DFT results

formula; space group; method; E_form [eV per atom]; experimental value
LaTeI; P21/c; r²SCAN; -1.82; -
monoclinic Ni6BC; P21/m; r²SCAN; -0.07; -
monoclinic CaSi2B2O8; P21/c; r²SCAN; -2.98; -
cubic Ag2BeCl4; Fd-3m; PBE0; -0.96; -
cubic Cs2HfCl6; Fm-3m; r2SCAN+rVV10; -2.41; -
orthorhombic Ca2SnO4; Pbam; r²SCAN; -2.73; -
orthorhombic CsRhPbSn3; Fmm2; GGA-PBE; -0.28; -
MgIrSi; Pnma; GGA-PBEsol; -0.71; -
tetragonal PrCo4B4; P42/n; r²SCAN; -0.36; -
monoclinic Dy3Ni19B10; C2/m; r²SCAN; -0.45; -
KRu2P2; I4/mmm; r2SCAN+rVV10; -0.71; -
cubic CaSn3; Pm-3m; r2SCAN+rVV10; -0.41; formation enthalpy = -180 kJ/mol